Calculations on gaseous S(O)H2 (name: dihydridooxosulfur) with ωB97X-D3(BJ) yield a S–O distance of 1.479 Å, a distance from the sulfur centre to a ligand hydrogen atom of 1.374 Å, a H–S–H valence angle of 88 deg and a bond angle ∠(H–S–O) of 109 deg.

Calculations on gaseous SO2Cl2⁺ (doublet, cation of: sulfuryl chloride) with ωB97X-D3(BJ) yield a distance from the sulfur centre to a ligand oxygen atom of 1.458 Å, a distance from the sulfur centre to a ligand chlorine atom of 1.916 Å, a Cl–S–Cl valence angle of 106 deg, a bond angle ∠(Cl–S–O) of 112 deg and an O–S–O valence angle of 103 deg.

Calculations on gaseous S(OiPr)2 with PBE0-D3(BJ) yield a S-L bond length (L bound through O) of 1.626 Å, an intrinsic atomic orbital (IAO) charge of the central S atom of 0.61 e and a Bader charge of the central S atom of 1.14 e.

With PBE0-D3(BJ), we obtain for gaseous SOCl2 a S-L bond length (L bound through O) of 1.435 Å, a S-L bond length (L bound through Cl) of 2.072 Å, an intrinsic atomic orbital (IAO) charge of the central S atom of 1.25 e and a Bader charge of the central S atom of 1.77 e.

Calculations on gaseous SO3 (name: sulfur trioxide) with ωB97X-D3(BJ) yield a distance from the sulfur centre to a ligand oxygen atom of 1.419 Å and an O–S–O valence angle of 120 deg.